Calculated properties

r2SCAN+rVV10 on rescaled r2SCAN geometries run on NiSi in Pnma, #62, Heᵢ diffusion, on the way He takes a site of Si and pushes that atom out (remark: not checked against measurements) finished: Em along [010] (no ZPE) = 0.90 eV, migration energy Em along [010] including r2SCAN ZPE = 0.84 eV
PBEsol on rescaled r2SCAN geometries run on TiSi in Pnma, #62, Oᵢ diffusion (remark: not checked against measurements) finished: Em along [010] (no ZPE) = 0.78 eV, migration energy Em along [010] including r2SCAN ZPE = 0.79 eV
r2SCAN+rVV10 on rescaled r2SCAN geometries run on Ni₂Si in Pnma, #62, Oᵢ diffusion (remark: not checked against measurements) finished: Em along [010] (no ZPE) = 1.07 eV, migration energy Em along [010] including r2SCAN ZPE = 1.07 eV
PBEsol on rescaled r2SCAN geometries run on IrSi in Pnma, #62, Oᵢ diffusion (remark: not checked against measurements; one hop wasn't confirmed by a DFT saddle, so a barrier may be higher) finished: Em along [010] (no ZPE) = 0.17 eV, migration energy Em along [010] including r2SCAN ZPE = 0.13 eV